At the r²SCAN level, the (110) surface of V3P [I-4] shows a work function of 3.78 eV.

At the r²SCAN+rVV10 with HSE06 band edges level, a cubic Ca (100)/cubic CaS (100) Schottky contact, lattice match 2 (remark: this method failed a lab check: a barrier's change between two metals on one substrate) shows an electron barrier of 0.177 eV and a hole barrier of 3.22 eV.

According to r²SCAN, TaW2B6 [No. 166] has a density of 12.38 g/cm³, an energy above competing phases of 54 meV/atom, a cohesive energy of 7.23 eV/atom and a states at Fermi level of 0.29 per eV per atom.

At the r²SCAN+rVV10 with HSE06 band edges level, the 2D heterostructure WSe2/Mo0.25W0.75Te2 (remark: this method failed a lab check: barrier for holes) shows a hole barrier from the lower sheet into the upper of 0.371 eV.

At the r²SCAN+rVV10 level, the scheelite CaWO4 (101)/monoclinic In2Ge2O7 (010) interface shows a work of separation of 1.01 J/m², a shortest distance across of 2.04 Å and an interface dipole of -0.0372 eV.

At the r²SCAN level, W6RuC7 [No. 194] shows a magnetic moment of 0.01 μB/atom.

At the r²SCAN+rVV10 with HSE06 band edges level, I4/mmm In(110) on P-43m Cu3TaS4(100) (remark: this method failed a lab check: a barrier's change between two metals on one substrate) shows an electron barrier of 1.11 eV and a hole barrier of 1.74 eV.

According to r²SCAN+rVV10, Ni(001) on ZnWO4(010) (wolframite structure) has a spacing of 1.75 Å.

At the r²SCAN level, pyrochlore yttrium pyrogermanate shows a density of 5.93 g/cm³, an energy above competing phases of -48 meV/atom and a cohesive energy of 6.12 eV/atom.

According to r²SCAN, Sc3ZrO [No. 123] has a bulk modulus of 85 GPa.

At the r²SCAN+rVV10 level, monolayer Sb2Te3 on ZrSiSe shows a unrelaxed work of separation of 0.322 J/m², a spacing of 3.18 Å, a work function of the contact of 4.89 eV and a change of vacuum level on adding the sheet of -0.130 eV.

At the r²SCAN+rVV10 with HSE06 band edges level, F-43m CuBr(110) on Pnma CsPbBr3(010) shows a valence offset (film less substrate) of -0.0915 eV and a conduction offset (film less substrate) of 0.428 eV.

At the r²SCAN+rVV10 level, the cubic AgCl (100)/cubic RuS2 (100) interface shows a work of separation of 1.26 J/m², a shortest distance across of 2.50 Å and an interface dipole of -0.672 eV.

At the r²SCAN+rVV10 with HSE06 band edges level, the 2D heterostructure MoSSe/Mo0.25W0.75Se2 (remark: this method failed a lab check: barrier for holes) shows a hole barrier from the lower sheet into the upper of 0.253 eV.

According to r²SCAN+rVV10 with HSE06 band edges, a cubic Ir (111)/tetragonal AgAlSe2 (101) Schottky contact (remark: this method failed a lab check: a barrier's change between two metals on one substrate) has an electron barrier of 0.839 eV and a hole barrier of 1.47 eV.

According to r²SCAN+rVV10, Nb (110) on top of tetragonal zirconia-type HfO2 (001) (remark: this method failed a lab check: a work of adhesion's change between two substrates) has a work of separation of 2.37 J/m², a work of adhesion (at most twice the metal's surface energy) of 2.37 J/m² and a contact angle of 92.5 degrees.

According to r²SCAN+rVV10, tellurium trioxide [No. 58] has a magnetic moment of 0.00 μB/atom.

At the an estimate of the branch point (r²SCAN+rVV10) level, ordered HgIn0.25Ga1.75O4 [No. 166] shows a height of the branch point above the valence-band top of 2.49 eV.

According to r²SCAN+rVV10 with HSE06 band edges, a cubic RuAl (111)/cubic ZnS (111)A Schottky contact, lattice match 3 (remark: this method failed a lab check: a barrier's change between two metals on one substrate) has an electron barrier of 1.23 eV and a hole barrier of 2.17 eV.

According to r²SCAN+rVV10 with HSE06 band edges, monolayer MoTe2 on Cu(100) (remark: this method failed a lab check: a barrier's change between two contacts, against spectra) has an electron barrier of 0.542 eV and a hole barrier of 0.834 eV.

According to r²SCAN+rVV10 with HSE06 band edges, the tetragonal WO3 (001)/tetragonal SrWO4 (001) interface has a valence offset (film less substrate) of 0.275 eV and a conduction offset (film less substrate) of -4.01 eV.

At the HSE06 + SOC level, the interface of SiGe (Ge fraction 0.90625) with ZnSSe (Se fraction 0.625), pseudomorphic on GaAs(110) (remark: this method failed a lab check: barrier for electrons) shows an electron barrier from the first layer into the second of -0.0157 eV.

At the r²SCAN+rVV10 with HSE06 band edges level, the cubic LiBr (100)/orthorhombic SrBi2Ta2O9 (100) interface shows a valence offset (film less substrate) of 0.779 eV and a conduction offset (film less substrate) of 3.18 eV.

At the a dielectric-dependent hybrid + SOC level, the interface of β-Al0.5In0.25Ga1.25O3 with β-Al0.75In0.25GaO3, pseudomorphic on β-Al0.75Ga1.25O3(−201) (remark: this method failed a lab check: barrier for holes) shows a hole barrier from the first layer into the second of 0.116 eV.

According to r²SCAN+rVV10, Ba4As2Br [No. 122] has a formation energy of -1.52 eV/atom.

At the r²SCAN+rVV10 level, the rock-salt MgO (100)/tetragonal CuGaS2 (110) interface shows a work of separation of 0.438 J/m², a shortest distance across of 1.92 Å and an interface dipole of -1.23 eV.

According to r²SCAN+rVV10, Ba2CdSiF2 [No. 194] has a magnetic moment of 0.00 μB/atom.

According to r²SCAN, Pt2InSn [No. 187] has a density of 12.77 g/cm³, an energy above competing phases of 1 meV/atom, a cohesive energy of 4.88 eV/atom and a states at Fermi level of 0.34 per eV per atom.

According to r²SCAN+rVV10, the cubic AlP (100)/orthorhombic BaNb2O6 (021) interface has a work of separation of 1.05 J/m², a shortest distance across of 1.77 Å and an interface dipole of 2.50 eV.

At the r²SCAN level, LiHf3Re2 [No. 123] shows a magnetic moment of 0.00 μB/atom.

At the r²SCAN+rVV10 with HSE06 band edges level, the hexagonal WS2 (0001)/monoclinic Nb2O5 (100) interface shows a valence offset (film less substrate) of 2.97 eV and a conduction offset (film less substrate) of 0.369 eV.

At the r²SCAN+rVV10 level, the cubic KMgF3 (100)/rhombohedral Ba3Nb2O8 (01-12) interface shows a work of separation of 0.803 J/m², a shortest distance across of 1.98 Å and an interface dipole of 0.324 eV.